{"compound": "rocksalt OZn", "space_group": "#225", "method": "GGA-PBE", "energy relative to the P42/mnm structure [meV/atom]": 126.5}
{"compound": "Ta", "space_group": "Fm-3m", "method": "EAM (force field)", "energy relative to the P42/mnm structure [meV/atom]": 96.49}